{"compound": "Si dangling bond (backed by two O and one Si) with added S near the interface of SiO2 on Si(110)", "system": "d_int = 1.4 Å (in a-SiO₂, from interface #1)", "method": "HISS", "remark": "one site in one model; a metastable level in HSE06; a lower structure may be missing; the passivant also bonds to other atoms; the same calculation in HSE06 missed its lab check", "(+1/0) charge transition level above the Si VBM [eV]": 0.58, "(0/-1) charge transition level above the Si VBM [eV]": 0.13}